Computed values

Q: What does r2SCAN meta-GGA give for a (02-21) slab of CeBi3Ir4O14 (R-3m)?
A: The surface energy γ is 1.16 J/m².

Q: What does r2SCAN meta-GGA give for Sr15Ni5O24 (Pmmm)?
A: The occupied O p-band center is -1.73 eV.

Q: What does r2SCAN meta-GGA give for ordered Rb0.5Li0.5Cl (Cmcm)?
A: The net magnetic moment μ is 0.00 μ_B/atom.

Q: What does r2SCAN meta-GGA give for the (001) surface of TiNbMn4Sb2 (P4/mmm)?
A: The surface energy γ is 1.18 J/m².

Q: What does r2SCAN meta-GGA give for MnFe5B3 (Cmcm)?
A: The net magnetic moment μ is 1.60 μ_B/atom.

Task: estimate the r2SCAN+U+rVV10 result for CsMn4NCl6 (Pm).
Answer: rigidity modulus 11 GPa and E-modulus 28 GPa

Q: What does r2SCAN meta-GGA give for Ca3PtAs2 (Pnma)?
A: The formation enthalpy is -1.24 eV atom⁻¹.

Task: estimate the r2SCAN+U result for SrLaFeMoO6 (P21).
Answer: rigidity modulus 78 GPa and E-modulus 203 GPa